Calculated properties

| Compound | System | Method | Remark | Atomic s spin population ρ_s in the PAW sphere [electrons] | p-orbital spin population in the atom's PAW sphere [electrons] | Spin-up minus spin-down d occupation in the atom's PAW sphere [electrons] |
|---|---|---|---|---|---|---|
| amorphous InGaZnO₄ with a low mass density of 4.75 g cm⁻³ | In atom (neighbours O at 2.00, 2.06, 2.12 and 2.13 Å; nearest metal In at 3.20 Å; 2.42 Å from the defect) at an O vacancy holding one H (charge 0; as H on metal; the missing O was bonded to 3 In; nearest metals In at 2.2 Å, In at 2.3 Å, In at 2.4 Å, Zn at 3.2 Å and In at 3.7 Å) | HSE06 on r2SCAN geometries | a learned potential made the glass; it may ionize in a larger cell; this form is never the stable one in HSE06 | -0.003 | -0.005 | 0.003 |